{"formula": "FeSnF6", "sg": "No. 2", "xc": "r²SCAN+U", "bulk modulus [GPa]": 23}